Calculated properties

4H-carborundum, Ag-for-Si substitution, 4H polytype, charge +1, spin 1, on the hexagonal site of Si, about C1 symmetry, nucleus: Si with 4 C at 1.86 to 1.89 Å, 1.86 Å from the atom with the most spin; HSE06 (remark: the isotropic part lacks core polarization); isotropic part of the ²⁹Si hyperfine tensor 11.5 MHz; ²⁹Si anisotropic hyperfine parameter b (with A∥ = a + 2b) 0.14 MHz
diamond cubic elemental silicon, defect pair of substitutional Al and substitutional Au, charge 0, spin 1, about C3v symmetry, nucleus: Si with 4 Si at 2.36 to 2.37 Å, 5.78 Å from the atom with the most spin, mean of 3 alike; DD-PBE0 on HSE06 geometries (remark: the ground state is unsure; the isotropic part lacks core polarization); isotropic part of the ²⁹Si hyperfine tensor -4.93 MHz; ²⁹Si anisotropic hyperfine parameter b (with A∥ = a + 2b) -1.46 MHz